We ran HSE06 on r2SCAN geometries on a Ga atom (bonded to 4 O; 3.41 Å from the defect) at an O vacancy holding two H (charge 0; as two H on metals; the missing O was bonded to 2 In and 2 Zn; nearest metals In at 1.9 Å, In at 2.2 Å, Zn at 2.3 Å, Zn at 2.3 Å and Ga at 3.4 Å) in amorphous InGaZnO4 of low density (5.24 g/cm³) (remark: such values missed their lab check; a learned potential made the glass) and found that its quadrupole coupling C_Q of ⁷¹Ga is 24.5 MHz.